Computed values

the gas-phase ion-pair formation e⁻ + PHEt → PH⁻ + C2H5⁺ + e⁻
functional: r²SCAN-D4//ωB97X-D3(BJ)
remark: not checked against measurements
thermochemical threshold at 0 K: 9.89 eV

gas-phase DEA reaction MoSCl₄ + e⁻ → MoCl₄⁻ + S
functional: ωB97M-V//ωB97X-D3(BJ)
remark: not checked against measurements; unsure, as CCSD(T) disagrees
thermochemical threshold at 0 K: -0.49 eV

electron-attachment-induced NH₂ loss from gas-phase SnF(NH₂)₂ giving SnF(NH₂)⁻
functional: PBE0-D3(BJ)//ωB97X-D3(BJ)
remark: not checked against measurements
thermochemical threshold at 0 K: 0.57 eV

gas-phase dissociative electron attachment e⁻ + SiCl(NMe2)2 → SiCl(NMe2) + NMe2⁻
functional: r²SCAN-D4//ωB97X-D3(BJ)
remark: not checked against measurements
thermochemical threshold at 0 K: 1.57 eV